DFT results

Task: estimate the PBEsol result for the band of the antisymmetric C-H stretch of CH3 bonded to Si (6 modes per cell) at the reacting site before the step O-SiMe3* + ZrCp(NMe2)3 → O-Zr(C5H5)(NMe2)2* + SiMe3(NMe2) (earlier: SiMe3(NMe2) binds at O-H and loses NMe2 as HNMe2) on α-cristobalite SiO2(101) with 4.9 single silanols per nm² (1.6 nm² cell).
Answer: average length of the stretching bonds 1.104 Å